Q: What does MACE-MPA-0 (machine-learned potential) give for the neutral point defect Ge<sub>Ti</sub> (site 1 of 3) in ordered TiGe<sub>0.25</sub>Si<sub>1.75</sub> (C2) (vs. pure elements, 24 atoms/cell)?
A: The defect formation energy is 3.7 eV.

Q: What does r2SCAN give for the neutral point defect Si<sub>Pd</sub> in gadolinium ruthenium palladium silicide GdRuPdSi<sub>2</sub> (I-4m2) (vs. pure elements, 25 atoms/cell) (remark: doubtful: it includes the strain energy of another functional's geometry)?
A: The defect formation energy is 2.1 eV.

Q: What does LDA give for the neutral point defect Va<sub>Mn</sub> in intermetallic MnPd (Pm-3m) (32-atom cell, Mn-rich growth conditions)?
A: The defect formation energy is 0.5 eV.

Q: What does PBE give for the neutral point defect Sc<sub>i</sub> in yttrium scandium nitride Y<sub>2</sub>Sc<sub>3</sub>N<sub>5</sub> (C2/m) (vs. pure elements, 30 atoms/cell) (remark: doubtful: it includes the strain energy of another functional's geometry)?
A: The defect formation energy is 6.1 eV.

Task: estimate the SevenNet-0 (machine-learned potential) result for the neutral point defect Va<sub>Hg</sub> in intermetallic BaHg (Pm-3m) (32-atom cell, Ba-rich growth conditions).
Answer: defect formation energy -0.1 eV

Task: estimate the SevenNet-0 (machine-learned potential) result for the neutral point defect F<sub>i</sub> in lanthanum aluminum oxide LaAlO<sub>3</sub> (I4/mcm) (vs. pure elements, 40 atoms/cell).
Answer: defect formation energy 1.1 eV

Q: What does PBE+D3(BJ) give for the neutral point defect Zr<sub>i</sub> in barium zirconium telluride BaZrTe<sub>6</sub> (Amm2) (vs. pure elements, 32 atoms/cell)?
A: The defect formation energy is -0.5 eV.

Q: What does PBE give for a neutral Ta interstitial in TaC (P63/mmc) (32-atom cell, C-rich)?
A: The defect formation energy is 6.2 eV.

Task: estimate the r2SCAN result for the neutral point defect Sc<sub>Hf</sub> (site 2 of 3) in intermetallic ScHf<sub>3</sub>Al<sub>12</sub> (P4mm) (vs. pure elements, 32 atoms/cell) (remark: doubtful: it includes the strain energy of another functional's geometry).
Answer: defect formation energy -0.2 eV

Task: estimate the r2SCAN result for a neutral Sn-on-Zr antisite in Ba2ZrSnO6 (Fm-3m) (40-atom cell, from the pure elements).
Answer: defect formation energy 5.9 eV

Q: What does PBE+D3(BJ) give for the neutral point defect Cd<sub>Zn</sub> in ordered Cd<sub>0.75</sub>Zn<sub>0.25</sub>S (P1) (vs. pure elements, 32 atoms/cell)?
A: The defect formation energy is 0.3 eV.

Task: estimate the PBE+D3(BJ) result for the neutral point defect As<sub>In</sub> in CuPt-ordered In<sub>0.5</sub>Ga<sub>0.5</sub>As (R3m) (vs. pure elements, 28 atoms/cell) (remark: doubtful: it includes the strain energy of another functional's geometry).
Answer: defect formation energy 1.6 eV

Q: What does PET-OMAD-S (machine-learned potential) give for the neutral point defect Va<sub>Al</sub> (next to 2 Cu and 5 Pt) in intermetallic Pt<sub>3</sub>CuAl<sub>4</sub> (R3) (vs. pure elements, 32 atoms/cell)?
A: The defect formation energy is 1.9 eV.

Task: estimate the SevenNet-0 (machine-learned potential) result for a neutral Sb vacancy in zinc-blende InSb (F-43m) (32-atom cell, Sb-rich).
Answer: defect formation energy 1.4 eV

Q: What does PBE give for the neutral point defect Va<sub>O</sub> (site 3 of 4) in ordered Hf<sub>0.5</sub>Zr<sub>0.5</sub>O<sub>2</sub> (Pmmn) (vs. pure elements, 48 atoms/cell)?
A: The defect formation energy is 6.0 eV.

Q: What does PBEsol give for the neutral point defect Va<sub>O</sub> (next to 1 Sc and 2 Ta) in scandium tantalum oxide ScTaO<sub>4</sub> (Cmmm) (-1.6% biaxial strain in the (001) plane ({001} in the parent tetragonal cell), 24-atom supercell, referenced to the pure elements)?
A: The defect formation energy is 6.4 eV.

Task: estimate the PBE+D3(BJ) result for the neutral point defect Va<sub>S</sub> in cubic Na<sub>2</sub>S (48-atom cell, S-rich growth conditions) (remark: doubtful: it includes the strain energy of another functional's geometry).
Answer: defect formation energy 4.4 eV

Q: What does MACE-MPA-0 (machine-learned potential) give for a neutral Al vacancy in hcp Al (P63/mmc) (36-atom cell, from the pure elements)?
A: The defect formation energy is 0.6 eV.
Experiment gives Al (Fm-3m) a vacancy formation energy of 0.7 eV (approximate value).

Task: estimate the r²SCAN+rVV10 result for a neutral Mo vacancy in TaMoSe4 (Cm) (36-atom cell, from the pure elements).
Answer: defect formation energy 4.3 eV

Q: What does MACE-MPA-0 (machine-learned potential) give for a neutral Al vacancy (site 1 of 4) in GaAlAs2 (P3m1) (48-atom cell, from the pure elements)?
A: The defect formation energy is 3.5 eV.

Q: What does PBEsol give for the neutral point defect Va<sub>Ge</sub> (site 2 of 6) in Ge<sub>6</sub>SeTe<sub>5</sub> (Cm) (vs. pure elements, 36 atoms/cell)?
A: The defect formation energy is 0.5 eV.

Task: estimate the optB88-vdW result for the neutral point defect Va<sub>N</sub> in CuAu-ordered Ga<sub>0.5</sub>Al<sub>0.5</sub>N (vs. pure elements, 32 atoms/cell) (remark: doubtful: it includes the strain energy of another functional's geometry).
Answer: defect formation energy 5.3 eV

Task: estimate the PBEsol result for a neutral Pd-on-Lu antisite in LuPd3 (Pm-3m) (32-atom cell, Pd-rich).
Answer: defect formation energy 0.5 eV

Q: What does rev-vdW-DF2 give for the neutral point defect Va<sub>Ge</sub> in ordered Sn<sub>0.5</sub>Ge<sub>0.5</sub>O (P4/nmm) (vs. pure elements, 32 atoms/cell)?
A: The defect formation energy is 1.3 eV.

Q: What does r2SCAN give for the neutral point defect As<sub>i</sub> in InAlAsBi (Pm) (vs. pure elements, 32 atoms/cell)?
A: The defect formation energy is 1.4 eV.

Task: estimate the PBEsol result for a neutral As-on-Rh antisite in RhNiAs (P4/nmm) (24-atom cell, from the pure elements).
Answer: defect formation energy 2.9 eV

Q: What does LAK give for the neutral point defect Va<sub>Mo</sub> (site 2 of 2) in molybdenum nitride MoN (P6<sub>3</sub>/mmc) (32-atom cell, N-rich growth conditions) (remark: doubtful: it includes the strain energy of another functional's geometry)?
A: The defect formation energy is -1.8 eV.

Q: What does PBEsol give for the neutral point defect N<sub>i</sub> in Zr<sub>3</sub>CN<sub>2</sub> (P-3m1) (vs. pure elements, 24 atoms/cell)?
A: The defect formation energy is 2.3 eV.

Task: estimate the PBEsol result for the neutral point defect Va<sub>Se</sub> in PtSeTe (P3m1) (vs. pure elements, 27 atoms/cell) (remark: doubtful).
Answer: defect formation energy 2.0 eV

Q: What does LDA give for the neutral point defect Va<sub>Si</sub> (site 1 of 2) in ordered Mg<sub>0.5</sub>Zn<sub>0.5</sub>SiN<sub>2</sub> (Pc) (vs. pure elements, 32 atoms/cell) (remark: doubtful: it includes the strain energy of another functional's geometry)?
A: The defect formation energy is 12.3 eV.

Q: What does RPBE give for the neutral point defect Va<sub>S</sub> in a sheet of HfSTe (vs. pure elements, 36 atoms/cell) (remark: doubtful: it includes the strain energy of another functional's geometry)?
A: The defect formation energy is 4.1 eV.

Task: estimate the PBE result for the neutral point defect Va<sub>O</sub> (site 1 of 4) in andalusite (Al<sub>2</sub>SiO<sub>5</sub>) (vs. pure elements, 32 atoms/cell).
Answer: defect formation energy 5.8 eV